First-principles data

AtCoO6Ra (P312) / r2SCAN meta-GGA / hole effective mass (harmonic mean over directions) 3.965 m_e
BrCl3Cs2F2Ge (Fmm2) / GGA-PBEsol / hole effective mass (harmonic mean over directions) 1.181 m_e